Calculated properties

## α-quartz O2Si [P3_221, No. 154], point defect Cr_Si, charge 0, spin 1, about C2 symmetry, nucleus: Si with 4 O at 1.61 to 1.62 Å, 3.13 Å from the atom with the most spin, mean of 2 alike, the higher in isotropic coupling's size of 2 such
PBEsol on HSE06 geometries results
local spin population from Voronoi analysis: 0.007 electrons

## surface reaction chd(ads) → cyclo[CH2CHCHCHCHCH](ads) + H(ads) on Mo(110), chd: 1,3-cyclohexadiene
RPBE//rev-vdW-DF2 results
remark: not checked against measurements
reaction energy for separately adsorbed reactants and products: -0.53 eV

## H-covered Si(001)-2×1, with its top two layers of Ge, reaction H* + H* → H2(g) (recombinative desorption; both atoms leave one Ge atom) with both atoms from the first of two neighbouring top atoms that aren't dimerised (GeH-H and GeH-H), 2.36 nm² simulation cell
RPBE//r²SCAN+rVV10 results
remark: r2SCAN+rVV10 missed its lab check on barriers
activation energy E_a: 1.57 eV
reverse activation energy from the adsorbed products: 0.72 eV

## amorphous InGaZnO4 of low density (5.24 g/cm³), Ga atom (bonded to 4 O; 3.80 Å from the defect) at interstitial H (charge -1; as H on metal; nearest metals Zn at 1.7 Å, Zn at 1.8 Å, In at 3.1 Å, In at 3.4 Å and Zn at 3.7 Å)
r2SCAN meta-GGA results
remark: not checked against measurements; a learned potential made the glass; the structure isn't a minimum in HSE06; usually not the lowest form at this charge; includes a lasting rearrangement of the glass; without the cell's charged background, about 0.2 eV higher per unit of positive charge; with the core hole its sign may differ
Ga 1s binding energy shift in the initial-state approximation, relative to the Ga mean in the pristine film: -0.11 eV
initial-state Ga 1s core-level binding energy shift relative to the same atom in the defect-free structure: -0.10 eV

## (10-10) facet of LaCl3, reaction La* + 3 Cl* + 3 Hacac(g) → La vacancy + La(acac)3(g) + 3 HCl(g) at a top La atom (originally bonded to 8 Cl), in-plane supercell area: 1.96 nm2
rev-vdW-DF2//r²SCAN+rVV10 results
remark: r2SCAN+rVV10 missed its lab check on which materials etch
overall reaction energy per removed atom: 3.72 eV

## dissociation of adsorbed RhO(CH2CHCHCH2) into adsorbed Rh(CH2CHCHCH2) and O on Rh(111)
harmonic transition-state theory on RPBE//rev-vdW-DF2 results
remark: the saddle has no imaginary mode on a rigid slab; DFT didn't follow the whole path
log10 k_fwd (s⁻¹) at 200 °C: 13.0
log10 k_fwd (s⁻¹) at 300 °C: 13.1
log10 k_fwd (s⁻¹) at 400 °C: 13.0
log10 of the reverse rate constant in s⁻¹ at 300 °C, per site at unit coverages: 10.9

## F substituting for one Ru atom at a depth of 3.0 Å in Ru(10-10)
RPBE on rescaled rev-vdW-DF2 geometries results
remark: the same calculation in rev-vdW-DF2 missed its lab check on pure metals
E_f(F_Ru) vs. HF(g) − 0.5 H2(g) and solid Ru: 4.66 eV
E_segr from a like site at 4.6 Å depth to this site (negative if exothermic): 0.02 eV

## H-passivated Si(110) (one H per top-layer Si), recoil ejection of SiH from the surface, kick 50° from the outward normal at a random open azimuth to the group SiH as a whole, which has 3 Si-Si bonds to the surface and whose Si lies 1.22 Å below the highest atom, 1.25 nm² cell at 0 K, one trajectory after a recoil of 12.64 eV
r²SCAN molecular dynamics results
F_restoring on SiH at t = 8.91 fs: 1.33 eV/Å
F_restoring on SiH at t = 18.6 fs: 2.03 eV/Å
F_restoring on SiH at t = 28.6 fs: 1.56 eV/Å
F_restoring on SiH at t = 40.76 fs: 1.30 eV/Å
F_restoring on SiH at t = 54.9 fs: 0.99 eV/Å
F_restoring on SiH at t = 70.25 fs: 1.10 eV/Å

## reaction MoO2Cl2* + Si* → MoO2Cl* + SiCl* on Si-terminated tetragonal MoSi2(112)
r²SCAN+rVV10//rev-vdW-DF2 results
remark: this method puts whole depositions too far uphill; the surface itself rearranges
reaction energy for separately adsorbed reactants and products: -0.73 eV

## Se-doped GaAs (F-43m, 6.25% of As sites substituted, 1.4×10²¹ cm⁻³), periodic dopants in the neutral charge state, lattice vectors of the r2SCAN-relaxed undoped host, spin-orbit effects omitted
TASK on r²SCAN geometries results
remark: not checked against measurements
energy of the L valley above the CBM (undoped): 0.340 eV
dopant-induced change in the L-valley offset from the conduction band edge: 0.061 eV

## amorphous mixed oxide of indium, gallium and zinc in the atomic proportions 3:2:1, Ga atom (bonded to 4 O; 3.75 Å from the defect) at an O vacancy holding one H (charge -1; as H on metal; the missing O was bonded to 2 In and 1 Zn; nearest metals In at 2.0 Å, Zn at 2.3 Å, In at 2.5 Å, Ga at 2.8 Å and Ga at 3.4 Å)
r2SCAN meta-GGA results
remark: such values missed their lab check; a learned potential made the glass; it may ionize in a larger cell; metals trap two of the electrons, and in HSE06 such forms are almost never as stable as charge +1
C_Q(⁷¹Ga): 29.1 MHz
asymmetry parameter η of the electric field gradient tensor: 0.29

## H adsorbed on clean NiAl(110), coverage 8.7 nm⁻², reaction 1/2 H2(g) → H(surface), in-plane supercell area: 0.92 nm2
RPBE//r²SCAN+rVV10 results
remark: r2SCAN+rVV10 missed its lab check
average ΔE of reaction over the coverage range from zero to the present coverage: -0.11 eV
mean energy change of the reaction on going from 4.3 nm⁻² to this coverage: -0.06 eV

## bixbyite In2O3 [Ia-3, No. 206], Ge_In-F_i pair, charge +1, spin 1/2, on the In site with 6 O at a mean 2.18 Å, about C1 symmetry, nucleus: In with 6 O at 2.12 to 2.28 Å, 3.55 Å from the atom with the most spin
DD-PBE0 on HSE06 geometries results
remark: a lower, rearranged state exists; the isotropic part lacks core polarization
isotropic part of the ¹¹⁵In hyperfine interaction: -14.3 MHz
¹¹⁵In anisotropic HF coupling A_aniso (A∥ = A_iso + 2A_aniso): -0.58 MHz

## wz-AlN with Si and compensating vacancies on 6.25% and 2.08% of the cation lattice sites, respectively, (0001) film, -3% biaxial strain, one Al44Si3N48 SQS, single-domain
r²SCAN+rVV10 results
remark: not checked against measurements
second-order elastic constant C11: 456 GPa
second-order elastic constant C12: 183 GPa
second-order elastic constant C13: 109 GPa
second-order elastic constant C33: 460 GPa
second-order elastic constant C44: 106 GPa

## bare m-HfO2(-111) with adsorbed Si2H6, coverage 0.76 × 10¹⁴ cm⁻², molecular state
r²SCAN+rVV10 results
remark: at best metastable, as a reacted form is lower in r2SCAN+rVV10; some Bader basins are ill defined
adsorbate charge state from Bader charge analysis (net charge, electron gain negative): 0.18 e

## rutile TiO2 with 1 Ti replaced by Hf in a supercell of 8 formula units, (001) film, +2% epitaxial strain, P1 structure
DFT (PBEsol) results
remark: not checked against measurements
theoretical E_g: 2.11 eV